DFT results

Within WC, LuAu4 (I4/mmm) is found to have a density of states within about 0.2 eV of the Fermi level of 0.403 states/eV per atom. T′-La2CuO4 (I4/mmm) (+2% biaxial strain in the (001) plane) was studied in DFT-PBEsol, where its density of states within about 0.2 eV of the Fermi level equals 0.189 states/eV per atom, its energy relative to the unstrained cell equals 11.13 meV/atom and its mean in-plane stress, positive in tension equals 6.195 GPa. Within r²SCAN+rVV10, HfCu4Au (F-43m) is found to have a density of states within about 0.2 eV of the Fermi level of 0.485 states/eV per atom. Within OFR2, YZrSn (P4/nmm) is found to have a density of states within about 0.2 eV of the Fermi level of 0.740 states/eV per atom. HfRuN (P4/nmm) was studied in WC, where its density of states within about 0.2 eV of the Fermi level equals 0.690 states/eV per atom. TiMoSi2C4 (P3m1) (at 4 GPa) was studied in DFT-r2SCAN, where its density of states within about 0.2 eV of the Fermi level equals 0.222 states/eV per atom. Within r²SCAN+D3(BJ), TiSTe (P-6m2) (at 1.5 GPa) is found to have a density of states within about 0.2 eV of the Fermi level of 0.658 states/eV per atom, a spin polarisation near the Fermi level of 25.20 % and a largest spin moment on one atom of 0.123 μB. Hf2VSe4Te2 (P3m1) was studied in rVV10, where its density of states within about 0.2 eV of the Fermi level equals 0.418 states/eV per atom, its spin polarisation near the Fermi level equals 60.09 %, its shear modulus (Hill average) equals 18.64 GPa, its Young's modulus (Hill average) equals 47.08 GPa, its elastic constant C11 equals 84.16 GPa and its elastic constant C12 equals 28.94 GPa. Within PBEsol+SOC, MoRu2Co (P4/mmm) is found to have a density of states within about 0.2 eV of the Fermi level of 0.903 states/eV per atom. Nb2CrMn (Fm-3m) (under uniaxial strain of -1% in the [001] direction) was studied in DFT (LDA), where its density of states within about 0.2 eV of the Fermi level equals 0.791 states/eV per atom, its mean Fermi velocity equals 4.062 10⁵ m/s, its energy relative to the unstrained cell equals 1.722 meV/atom and its uniaxial stress, positive in tension equals -3.863 GPa. Within BEEF-vdW, Sc2HfCu (P4/mmm) (+1% uniaxial strain along [001], other dimensions held) is found to have a density of states within about 0.2 eV of the Fermi level of 1.123 states/eV per atom, a mean Fermi velocity of 2.550 10⁵ m/s, an energy relative to the unstrained cell of 0.714 meV/atom and a uniaxial stress, positive in tension of 1.157 GPa. Within SG4, Mg2CuZnO4 (Pmm2) is found to have a density of states within about 0.2 eV of the Fermi level of 0.103 states/eV per atom.